formula; symmetry; method; remark; energy of mixing from Cs2LiSbBr6 and Cs2LiSbI6 in the Amm2 structure [meV/atom]
Cs2LiSbI4Br2; Pm; PET-OMat-S (machine-learned potential); doubtful: the cell and its end members may not have kept one structure; -3.750